{"formula": "Pb5Ge3Si2", "sg": "Cm", "xc": "DFT-PBE", "calculated density [g/cm3]": 6.769, "average nearest-neighbor distance [angstrom]": 2.659, "cell parameter a [angstrom]": 14.84, "length of lattice vector b [angstrom]": 4.499, "unit-cell parameter c [angstrom]": 11.00, "angle between the a and c axes of the conventional cell [deg]": 119.0}
{"formula": "AlGa2N5Y2", "sg": "#166", "xc": "MACE-MPA-0 (machine-learned potential)", "cell volume per atom [A^3/atom]": 11.4}
{"formula": "HfO4V", "sg": "#7", "case": "ferromagnetic (001) sheets with alternating magnetization", "xc": "RPBE", "magnetic moment per atom [μ_B/atom]": 0.00}
{"formula": "Mo3W4", "sg": "#69", "case": "biaxially strained by +1% in the (001) plane, cell otherwise fixed", "xc": "EAM (force field)", "strain energy Es [meV per atom]": 6.566, "mean biaxial stress (tension positive) [GPa]": 6.469}